Formula; Symmetry; System; Functional; Remark; Result
single adatom of Rh on a one-layer-thick MoTe2 sheet; -; -; DFT-PBEsol; the same calculation in r2SCAN+rVV10 missed its lab check on metal adatoms; Ead, free-atom reference (negative for exothermic adsorption) -3.927 eV
H-covered Si(001)-2×1 with rebonded SB steps; -; reaction H* + H* → H2(g) (recombinative desorption) at the two atoms of the upper terrace's last dimer (Si-H and Ge-H), 4.73 nm² cell; HSE06-D3(BJ)//r²SCAN+rVV10; r2SCAN+rVV10 missed its lab check on barriers; "ΔE‡ 2.21 eV; Eb,rev referenced to the adsorbed products 0.49 eV"
HfZrO4; Pc; Mg on Hf's site next to Ta on Hf's site, polar orthorhombic phase, Hf and Zr in alternate (001) planes, charge 0, spin 1/2, about C1 symmetry, nucleus: Ta with 7 O at 1.87 to 2.26 Å, part of the defect, 3.76 Å from the atom with the most spin; PBEsol on HSE06 geometries; "transition-metal guests' couplings missed their lab check; the PAW potential made test molecules' isotropic parts too large; the isotropic part lacks core polarization"; isotropic part a_iso of the ¹⁸¹Ta hyperfine tensor -6.11 MHz
Ge(110) surface with all other surface sites capped by H; -; reaction Cl* + H* → HCl(g) (recombinative desorption) at two top atoms that face each other across a trough (Ge-Cl and Sn-H), 1.36 nm² cell; r²SCAN+rVV10; -; ΔZPE of reaction (to separated products) -0.04 eV
strontium and niobium co-doped HfO2, monoclinic P21/c polymorph, 3.12% and 6.25% of cation sites respectively; -; stress-free, one quasi-random Hf29Nb2SrO64 cell; r²SCAN+rVV10; -; "effective coordination number around O 3.4; mean bond length around O 2.123 Å"
Be/Ge co-doped zinc-blende AlN (25% Be and 25% Ge, as fractions of cation sites); -; stress-free, one quasi-random Al24Be12Ge12N48 cell; r²SCAN+rVV10; -; "mean qB(Al) 2.49 e; mean qB(Ge) 2.05 e; mean qB(Be) 1.73 e; mean qB(N) -2.19 e"
La,V-codoped polar orthorhombic ZrO2 (Pca2₁) with 9.38% La and 9.38% V on the cation sites; -; stress-free, one quasi-random Zr26La3V3O64 cell, single domain, axis 1 the long one and 3 along the polarization as counted from fluorite; DFT-PBEsol; "not checked against measurements; the polar phase is strongly distorted"; d33,f with in-plane substrate clamping, along c -6.30 pm/V
amorphous In-Zn oxide (In:Zn = 1:5); -; "O atom (bonded to 2 In and 2 Zn; 3.15 Å from the defect) at an O vacancy (charge 0; the missing O was bonded to 1 In and 3 Zn; nearest metals Zn at 1.7 Å, Zn at 1.7 Å, Zn at 1.7 Å, In at 2.5 Å and In at 3.4 Å)"; HSE06 on r²SCAN geometries; "such values missed their lab check; a learned potential made the glass"; nuclear quadrupole coupling constant C_Q of ¹⁷O -2.15 MHz
Ti5Si3; P6_3/mcm; sulfur diffusing interstitially, at the highest saddle for diffusion in three dimensions, S next to 2 Si and 5 Ti, host Si displaced off the lattice sites; DFT (r2SCAN); -; "q_Bader(S) -1.80 e; V_Bader(S) 17.0 Å³"
planar-constrained hexagonal h-GaN with 25% of the cations replaced by Nd; -; stress-free, one quasi-random Ga36Nd12N48 cell; DFT (r2SCAN); not checked against measurements; energy relative to the wurtzite-type (B4) structure 365.2 meV per formula unit
bare Mo(110); -; "band of the C-C stretch of CH3 bonded to C (mixed with the rock of CH3 bonded to C; symmetric N-C stretch of CH bonded to two C and N; the highest in wavenumber of 3 such; one mode per cell) at the reacting site after the step SiH3(NiPr2) → SiH3* + NiPr2*, 1.1 nm² cell"; r²SCAN+rVV10; "not checked against measurements; the product may have lower forms"; absolute IR intensity A per cell (E-field perpendicular to the surface) 0.8 km/mol
a 3-atom Mn cluster on bare Si(100), with buckled dimers (p(2×2)); -; lowest form found, unreacted with the surface; rev-vdW-DF2; "the same calculation in r2SCAN+rVV10 missed its lab check; an atom lies within the surface; the intact adatom is only metastable; the flat form isn't level"; cluster binding energy per atom vs. separated adatoms on the surface (positive = bound) 0.15 eV
amorphous indium-gallium oxide (3:1 In:Ga); -; "Ga atom (bonded to 5 O; 3.61 Å from the defect) at an O vacancy (charge 0; the missing O was bonded to 3 In; nearest metals In at 1.6 Å, In at 2.2 Å, In at 2.6 Å, In at 2.8 Å and Ga at 3.0 Å)"; DFT (r2SCAN); "such values missed their lab check; a learned potential made the glass"; "⁷¹Ga quadrupolar coupling constant C_Q 22.5 MHz; asymmetry parameter of the nuclear quadrupole interaction 0.78"
o-HfO2; Pca2_1; complex formed by hafnium-site yttrium and a hydrogen interstitial, charge -1, spin 1/2, about C1 symmetry, nucleus: Hf with 7 O at 2.03 to 2.26 Å, 4.35 Å from the atom with the most spin; hybrid DFT (HSE06); "this charge is never the stable one; the electron may be partly the host's own"; "N↑ − N↓ in the atom's Voronoi cell 0.005 electrons; integrated p spin density inside the atomic PAW sphere 0.001 electrons; integrated d spin density inside the atomic PAW sphere 0.005 electrons"
NH3* → NH2* + H* on acac-precovered Rh(211) (1.7 acac/nm²); -; 1.78 nm² cell, acac: acetylacetonate; rev-vdW-DF2; not checked against measurements; ΔrE for separately adsorbed species -0.13 eV
amorphous In-Ga-Zn oxide (In:Ga:Zn = 5:1:3); -; "Zn atom (bonded to 5 O; 3.93 Å from the defect) at an O vacancy holding one H (charge -1; as H on metal; the missing O was bonded to 3 In and 1 Zn; nearest metals In at 2.0 Å, In at 2.0 Å, Zn at 2.3 Å, In at 2.5 Å and In at 3.7 Å)"; LAK on r²SCAN geometries; "such values missed their lab check; a learned potential made the glass; it may ionize in a larger cell; metals trap two of the electrons, and in HSE06 such forms are almost never as stable as charge +1"; ⁶⁷Zn C_Q 17.0 MHz